Calculated properties

Q: What does DFT-r2SCAN give for γ-Mg2GeO4?
A: The lattice thermal conductivity (κ_xx + κ_yy + κ_zz)/3 at room temperature is 36.14 W/(m·K) and the direction-averaged lattice contribution to the thermal conductivity at room temperature with every element isotopically pure is 37.81 W/(m·K).

Q: What does DFT-PBEsol give for Mg3 N4 Sn1 Sr1 (Cm) ((001) in-plane biaxial strain of +2.25%, no out-of-plane cell relaxation)?
A: The energy relative to the unstrained structure is 9.555 meV per atom and the direction-averaged in-plane stress σ_ip (positive for tension) is 4.572 GPa.

Q: What does rigid-ion Morse (force field) give for Mn1 Ni1 O2 (Cmmm) (remark: doubtful; without LO-TO splitting)?
A: The highest optical phonon frequency at Γ is 692 cm^-1.

Q: What does DFT-r2SCAN give for chalcopyrite MgSnSb2?
A: The CBM effective mass is 0.07 m_e.